Simulation summary

SiO2 on (001)-oriented Si, Si dangling bond (backed by three Si, a centre of the Pb family) near the interface, 0.9 Å into the Si from interface 1, total charge 0, reaction: Si-F + H2O → Si-OH + HF by hybrid DFT (HSE06) (remark: one path at one site in one model; the products have a lower arrangement; not checked against measurements) → energy of the reaction end point, taking the isolated charge-neutral passivated site plus H2O(g) as zero 0.50 eV